Compound & Symmetry & Case & Functional & Theoretical bandgap [eV] & expt. \\
\hline
rocksalt TiN & - & +2.4% biaxial strain in the (111) plane, other dimensions held & r2SCAN & 0.00 & unstrained TiN (rock-salt (B1), Fm-3m): band gap = 0 eV (a metal, no gap) \\
Ba2PbSnSe3S & Pm & +2% uniaxial strain along [001], other dimensions held & HSE06 & 1.83 & - \\
HfTiSe$_2$Te$_2$ & P3m1 & - & HSE06+D3(BJ) & 0.00 & - \\
Al$_8$NP$_7$ & P$\bar{4}$m2 & - & TPSSh & 1.51 & - \\
In$_5$P$_4$Sb & I$\bar{4}$m2 & -1% biaxial strain in the (001) plane & HSE12 & 0.96 & - \\
LiNbO3-type LiTaO$_3$ & - & +0.8% biaxial strain in the (10-10) plane & r2SCAN & 4.29 & unstrained LiTaO3 (R3c): band gap = 4.7 eV \\
Rb4HFBr2 & P2/m & - & DD-RSH-CAM & 6.86 & - \\
WHfS$_4$ (tungsten hafnium sulfide) & P$\bar{6}$m2 & - & r2SCAN & 0.00 & - \\
Ba$_2$TeH$_2$ & I4/mmm & - & HSE06 & 2.44 & - \\
ZnRhF$_6$ (zinc rhodium fluoride) & R$\bar{3}$ & - & mBEEF & 0.43 & - \\
BaAuAl$_6$ intermetallic & P4/mmm & - & HSE06 & 0.00 & - \\
MoCl$_3$ (molybdenum chloride) & R$\bar{3}$c & - & rSCAN & 1.67 & - \\